crystal & case & method & remark & ¹¹⁵In nuclear quadrupole coupling constant (C_Q) [MHz] \\
\hline
amorphous indium gallium oxide with an atomic In:Ga ratio of 2:1 & In atom (bonded to 6 O; 3.00 Å from the defect) at interstitial H (charge +1; as a hydroxyl; nearest metals In at 2.3 Å, In at 2.5 Å, In at 2.8 Å, In at 2.8 Å and In at 2.8 Å) & HSE06 on r2SCAN geometries & such values missed their lab check, which had only other elements; a learned potential made the glass & 200 \\